r²SCAN gives Ag$_6$ZnGa (P$\bar{6}$m2, No. 187) (remark: doubtful: the k-mesh, or the interpolation on it, may be too coarse) a density of states N(E) averaged over approximately E$_F$ ± 0.2 eV of 0.283 states/eV per atom.